cubic FeCaSrBaO6 in F-43m, neutral interstitial hydrogen atom (H(i)), simulation box of 30 atoms by PBEsol -> density of states within about 0.4 eV of the Fermi energy 0.446 states/eV per atom, DOS spin polarization near EF -26.05 %, net magnetic moment of the simulation cell (spin only) 11 μ_B, highest spin moment of any atom 2.213 μ_B
trigonal CoFe5Mn2 in P3m1 by PBEsol -> density of states within about 0.4 eV of the Fermi energy 1.279 states/eV per atom
tetragonal In3Pd4Mg in I4/mmm, neutral palladium antisite on the indium site (Pd(In)) (8-fold site), simulation box of 32 atoms by r²SCAN -> average nearest-neighbor outward relaxation at the defect site 0.022 Å, maximum displacement of a host atom from its unrelaxed position 0.137 Å
orthorhombic SnInAu2 (100) surface in Pmmn, 6.4 Å thick film by HSEsol -> calculated bandgap energy 0.00 eV
CaZn3Ga in Fmm2 by r²SCAN -> a 5.943 Å, cell length b 5.962 Å, c-axis lattice parameter 10.56 Å, D_calc 5.431 g/cm³, mean distance to the closest neighbouring atom 2.642 Å, average distance from Ga to its 5 nearest neighbors 2.519 Å
rhombohedral Cr3Cu2SbSe8 in R-3m, neutral interstitial hydrogen atom (H(i)), simulation box of 28 atoms by HSE06 -> net magnetic moment of the simulation cell (spin only) 16.99 μ_B, highest spin moment of any atom 3.021 μ_B
tetragonal Al4Co2Ru3Nb in P4mm by MACE-MPA-0 (machine-learned potential) -> wavenumber of the lowest-lying optical phonon at the Brillouin zone centre (negative if imaginary) 73.98 cm-1
tetragonal HfY2P3 in I4/mmm by TPSS -> density of states within about 0.4 eV of the Fermi energy 0.263 states/eV per atom